Calculated properties

crystal; symmetry; system; functional; remark; result
CsLuTe2; P6_3/mmc; Y substitutional on Lu (Y(Lu)), 1 in 8; DFT-r2SCAN; -; "cell parameter a 4.471 Å; unit cell dimension c 17.78 Å; mean dopant-site bond length (CN = 6) 3.106 Å; per-atom volume change ΔV/V0 0.479 %"
ZrTi2Nb2N5; I4mm; (110) surface, 8.7 Å film; HSEsol; -; density of states N(E) averaged over approximately EF ± 0.2 eV 0.284 states/eV per atom
SrBi2S6; P-31m; -; DFT-HSE06; -; "cell parameter a 6.644 Å; unit cell dimension c 6.579 Å; density 4.609 g/cm³; mean nearest-neighbor separation 2.646 Å; Bi–neighbour distance averaged over the 6 closest atoms 2.596 Å"
C11b AlCr2; -; Cu substitutional on Cr (Cu(Cr)), 1 in 18; r2SCAN+rVV10; -; substitution energy 0.22 eV
Fe4Hf5Ta; P4/mmm; (110) surface plane, 4.4 Å film; DFT-r2SCAN; -; electron work function 4.03 eV
B2Ir7Y3; C2/m; neutral Ir vacancy (V(Ir)) (6-fold site), 36-atom cell; r2SCAN+SOC; -; density of states N(E) averaged over approximately EF ± 0.4 eV 0.691 states/eV per atom
VRuCoGa; F-43m; (110) surface, 8.2 Å film; DFT-PBEsol; -; electron work function 4.69 eV
CZGeSe; Fmm2; -; DFT-HSE06; -; "strong-absorption edge at α = 10 × 10⁴ cm⁻¹ 1.949 eV; reflectivity at 589 nm 27.94 %; index of refraction at 589 nm 3.084; imaginary refractive index (589 nm) 0.663; index of refraction at 193 nm 2.405; imaginary refractive index (193 nm) 1.724"
Al2CaSi2; P6_3/mmc; neutral Ca vacancy (V(Ca)), 30-atom cell; MS0; -; density of states N(E) averaged over approximately EF ± 0.4 eV 0.220 states/eV per atom
InGa3TeSe3; P3m1; neutral In-on-Te antisite, 32-atom cell, from the pure elements; rVV10; doubtful; formation energy 1.82 eV
BaCa2Mg2Sn2; R-3m; -; mBEEF; -; density of states N(E) averaged over approximately EF ± 0.2 eV 0.208 states/eV per atom
AgZn2AlSe4; I-42m; (100) surface, 8.6 Å film; HISS; -; calculated Eg (direct) 2.653 eV
HfTaS2Se2; Cm; Bi substituting for Se (next to 3 Ta), 1 in 12; optPBE-vdW; doubtful: it includes the strain energy of another functional's geometry; substitution energy 2.04 eV
CaV2O5; Pmmn; Sb substituting for Ca, 1 in 4; DFT-PBEsol; doubtful; "M_tot per cell 0.013 μB; maximum spin magnetic moment on a single atom 0.825 μB"
AgCuHfIn; F-43m; (110) surface plane, 11.5 Å film; optB88-vdW; -; electron work function 4.72 eV
Ni3RhSb4Sr2; C222; Pd substitutional on Ni (Pd(Ni)) (4-fold site), 1 in 9; DFT-r2SCAN; doubtful: the k-mesh, or the interpolation on it, may be too coarse; "cell parameter a 6.414 Å; unit cell dimension b 6.464 Å"
F6InRh; R-3; Ni substitutional on Rh (Ni(Rh)), 1 in 4; AM05; -; maximum spin magnetic moment on a single atom 1.839 μB
C2HfSiZr3; Cmcm; -; DFT-PBEsol; -; bulk modulus B0 175 GPa
YMn4Al8; I4/mmm; neutral Mn vacancy, 26-atom cell, from the pure elements; TM; doubtful: it includes the strain energy of another functional's geometry; formation energy 2.11 eV
Al6SrZn2; P4/mmm; -; DFT-PBEsol; doubtful; density of states N(E) averaged over approximately EF ± 0.4 eV 0.417 states/eV per atom
Au3LaSr; Cmcm; (001) surface plane, 9.1 Å film; DFT-PBEsol; -; surface energy γ 0.94 J/m²
Al3BN2P2; P3m1; (11-20) surface plane, 8.2 Å film; DFT-HSE06; -; electron affinity (EA) 3.37 eV
BaTiO3; Amm2; In substituting for Ti, 1 in 8; AM05; doubtful: the moment doesn't fit the electron count, so bands are partly filled on this k-mesh; "M_tot per cell 0.555 μB; maximum spin magnetic moment on a single atom 0.030 μB"
Al2GaIn3P6; Cm; -; DFT-PBEsol; -; "one-third of the trace of the high-frequency dielectric tensor 10.03; directionally averaged long-wavelength refractive index 3.166"